Calculated properties

[BEEF-vdW] Pb4SnSSe4 (R3m): me* = 0.15 m_e
[LDA] NaTlCaS2 (C2/m): me* = 0.48 m_e
[GGA-PBEsol] Li4CuNBr2 (Immm) (remark: doubtful): me* = 0.39 m_e
[r2SCAN+D3(BJ)] VNO2F6 (Cmmm) (remark: doubtful): me* = 8.68 m_e
[r2SCAN+rVV10] ZrSn2SSe5 (P3m1): me* = 0.45 m_e
[GGA-PBEsol] AcGaF6 (R-3m): me* = 0.47 m_e
[GGA-PBEsol] Ca2SnS3 (Immm) (remark: doubtful): me* = 0.48 m_e
[r²SCAN] K5Li3O4 (P-43m): me* = 0.47 m_e
[r2SCAN+D3(BJ)] CaS2 (Immm): me* = 0.32 m_e
[WC] K2SiCl6 (Fm-3m): me* = 0.53 m_e
[PBEsol+D3] ordered Cs0.5Rb0.5HBr2 (I422): me* = 0.35 m_e
[r2SCAN+D3(BJ)-ATM] BaCdOS (P63mc): me* = 0.27 m_e
[GGA-PBEsol] Ba2Lu2O5 (Ima2): me* = 0.47 m_e
[TASK] MgCd6Se6Te (R3m): me* = 0.16 m_e
[r²SCAN] ordered Mg0.25Hg0.5Zn0.25S (I-42m): me* = 0.15 m_e
[r2SCAN+D3(BJ)] BiSbS2Te (P2/m): me* = 0.20 m_e
[WC] Al2STe2 (Imm2): me* = 0.38 m_e
[GGA-PBEsol] CaZnSi2N4 (I-4): me* = 0.34 m_e
[LDA] CdGa2HfO6 (P-3m1): me* = 0.29 m_e
[GGA-PBEsol] BeMgSe2 (I-42d): me* = 0.38 m_e
[HSE06] TaNbN2 (Pmm2): me* = 0.46 m_e
[r²SCAN] SrBaNI (P-6m2): me* = 0.68 m_e
[r2SCAN+D4] Mg2Si2P3Bi (C2): me* = 0.31 m_e
[EV93] Sc2Y3AlN6 (Cmmm): me* = 0.24 m_e
[PBEsol+D3(BJ)] Na3AuO (Pm-3m): me* = 0.22 m_e
[PBEsol+D3] LaFClI (R3m): me* = 1.52 m_e
[r2SCAN+D3(BJ)-ATM] CsNaCdO2 (C2/m): me* = 0.32 m_e
[HISS] Cs2TlGaSe6 (Cm): me* = 0.30 m_e
[SG4] CsInSe2 (I-4m2): me* = 0.17 m_e
[HISS] Sr3Mg2Cu2As4 (P-3m1): me* = 0.37 m_e
[optPBE-vdW] MgBeGe2As4 (I-4): me* = 0.20 m_e
[GGA-PBEsol] SrMgNH (R3m): me* = 0.49 m_e